CH3OH(a) → CH3(a) + OH(a) on Mo(110) precovered with 7.1 × 10¹⁴ CO/cm², 1.12 nm² cell by RPBE//rev-vdW-DF2 (remark: not checked against measurements) -> energy of reaction with all species adsorbed separately -1.22 eV